First-principles data

bare (111)-oriented copper surface, O atom (bonded to 3 Cu of the surface) of the adsorbed product of the step OH* → O* + H* (earlier: OH is adsorbed alone), coverage 1.14 × 10¹⁴ cm⁻²
functional: RPBE ΔSCF on r2SCAN+rVV10 geometries
remark: the product may have lower forms
E$_B$(O 1s) (E$_F$ = 0, calibrated to one experimental line): 528.79 eV

α-cristobalite SiO2(101) with 4.9 single silanols per nm², O atom (in C4H12NO3Si; bonded to O and C) of the adsorbed product of the step O-SiMe2(NMe2)* + O3 → O-SiMe(NMe2)(OOOMe)* (earlier: SiMe2(NMe2)2 binds at O-H and loses NMe2 as HNMe2), coverage 0.61 per nm²
functional: r2SCAN ΔSCF on r2SCAN+rVV10 geometries
remark: its lab check passed, but had no case like this; the product may have lower forms; less sure, as electrons probably drifted into a level that the hole pulls down
O 1s core-level binding energy (CLBE, from the surface's pre-adsorption vacuum level, aligned to one measured peak): 539.44 eV
oxygen 1s core-electron binding energy shift (ΔCEBE) from the same level in the substrate: 1.47 eV
ΔBE_final(O 1s) vs. substrate peak: -0.23 eV

α-Al$_2$O$_3$ (0001) (hydroxylated, bridging OH: 15.3 nm⁻²), surface O atom (bonded to 2 Al, and to Al of the adsorbate; 0.1 Å below the adsorbate-free surface's top heavy atom; one of 2 alike) beside the adsorbed product of the step O-H* + O-AlMe2* → (O)2AlMe* + CH4 (earlier: AlMe3 monomer binds at O-H and loses Me as CH4), coverage 0.73 × 10¹⁴ cm⁻²
functional: HSE06 ΔSCF on r2SCAN+rVV10 geometries
remark: its lab check passed, but had no case like this; the product may have lower forms
O 1s core-level binding energy (CLBE, from the surface's pre-adsorption vacuum level, aligned to one measured peak): 533.98 eV
oxygen 1s core-electron binding energy shift (ΔCEBE) from the same level in the substrate: -0.17 eV

bare monoclinic HfO2(001), surface O atom (bonded to 2 Hf; 0.2 Å below the adsorbate-free surface's top heavy atom) beside reacted SiCl4 (split into Cl3Si (on Hf and O) and Cl (on Hf)), coverage 0.95 per nm²
functional: r2SCAN ΔSCF on r2SCAN+rVV10 geometries
remark: its lab check passed, but had no case like this; the surface is metastable, as it has a lower form; includes a rearrangement of the slab; other products may be lower
O 1s core-level binding energy (CLBE, from the surface's pre-adsorption vacuum level, aligned to one measured peak): 535.02 eV
oxygen 1s core-electron binding energy shift (ΔCEBE) from the same level in the substrate: -1.03 eV
O 1s BE shift from the substrate line (initial-state part only): -1.03 eV
ΔBE_final(O 1s) vs. substrate peak: 0.00 eV